First-principles data

SrCaAu<sub>10</sub> (Pmmm) by r²SCAN -> closest Au–Au contact distance 2.79 Å, first-neighbor distance r(Ca–Au) 3.16 Å, first-neighbor distance r(Sr–Au) 3.27 Å